DFT results

Calculations on a surface O atom (bonded to H and Al, and to Ga of the adsorbate; donating 2 H bonds to O; 0.2 Å above the adsorbate-free surface's top heavy atom) beside intact adsorbed GaBr3 on hydroxyl-covered (0001) face of alpha-Al₂O₃ bearing 15.3 bridged OH groups per square nanometre (surface coverage 0.73 nm⁻²) with r2SCAN ΔSCF on r2SCAN+rVV10 geometries (remark: its lab check passed, but had no case like this) yield a core-level O 1s binding energy (from the vacuum level of the adsorbate-free surface, calibrated to one measured line) of 536.57 eV, a core-level O 1s binding-energy shift (relative to the substrate's own line) of 2.33 eV, an initial-state part of the O 1s shift (relative to the substrate's own line) of 2.24 eV and a final-state (screening) part of the O 1s shift (relative to the substrate's own line) of 0.09 eV.

Calculations on a surface O atom (bonded to Ir, and to C of the adsorbate; 0.8 Å above the adsorbate-free surface's top heavy atom) beside intact adsorbed C2H2 on (111) surface of iridium with 25% of its fcc hollows occupied by oxygen in a 2×2 superstructure (surface coverage 0.98 nm⁻²) with r2SCAN ΔSCF on r2SCAN+rVV10 geometries (remark: a bond of the surface opens) yield a core-level O 1s binding energy (from the Fermi level, calibrated to one measured line) of 531.01 eV.

Calculations on a surface O atom (bonded to H and Si, and to Al of the adsorbate; 3.4 Å below the adsorbate-free surface's top heavy atom) beside intact adsorbed AlMeCl2 on SiO₂(101) (α-cristobalite, OSiMe3: 2.4 nm⁻², OH: 2.4 nm⁻²) (surface coverage 0.61 nm⁻²) with r2SCAN ΔSCF on r2SCAN+rVV10 geometries (remark: its lab check passed, but had no case like this; one of several forms of this termination) yield a core-level O 1s binding energy (from the vacuum level of the adsorbate-free surface, calibrated to one measured line) of 539.48 eV, a core-level O 1s binding-energy shift (relative to the substrate's own line) of 2.21 eV, an initial-state part of the O 1s shift (relative to the substrate's own line) of 2.00 eV and a final-state (screening) part of the O 1s shift (relative to the substrate's own line) of 0.21 eV.

With HSE06 ΔSCF on r2SCAN+rVV10 geometries, we obtain for a surface O atom (bonded to H and 2 Hf; accepting an H bond from O, donating an H bond to O; 0.2 Å below the adsorbate-free surface's top heavy atom) beside reacted HCOOH (split into CHO2 (on Hf) and H (on O)) on OH-terminated m-HfO₂(001) (7.6 bridging OH nm⁻²) (surface coverage 0.95 nm⁻²) (remark: its lab check passed, but had no case like this; other products may be lower) a core-level O 1s binding energy (from the vacuum level of the adsorbate-free surface, calibrated to one measured line) of 536.53 eV and a core-level O 1s binding-energy shift (relative to the substrate's own line) of 1.22 eV.

With r2SCAN ΔSCF on r2SCAN+rVV10 geometries, we obtain for an O atom (in C5H2F6O2; bonded to C, and to Si of the surface; accepting an H bond from O) of reacted hexafluoroacetylacetone (enol) (inserted into a surface Si-Si bond) on Si(100)-(2×1) with two F atoms per dimer, one at each end (surface coverage 0.85 nm⁻²) (remark: its lab check passed, but had no case like this; other products may be lower) a core-level O 1s binding energy (from the vacuum level of the adsorbate-free surface, calibrated to one measured line) of 538.48 eV.

With HSE06 ΔSCF on r2SCAN+rVV10 geometries, we obtain for a surface O atom (bonded to H and 2 Zn; donating an H bond to O; 0.1 Å above the adsorbate-free surface's top heavy atom) beside the adsorbed product of the step O-In(NMe2)2* + H2O → O-In(NMe2)(OH)* + HNMe2 (earlier: In(NMe2)3 monomer binds at O-H and loses NMe2 as HNMe2) on hydroxylated wurtzite ZnO(0001) (5.6 bridging OH/nm²) (surface coverage 0.92 nm⁻²) (remark: its lab check passed, but had no case like this; the slab has an unscreened polarization field; the slab's own field lowers the top's lines by roughly 0.2 eV against the substrate's; the product may have lower forms) a core-level O 1s binding energy (from the vacuum level of the adsorbate-free surface, calibrated to one measured line) of 533.32 eV and a core-level O 1s binding-energy shift (relative to the substrate's own line) of 0.20 eV.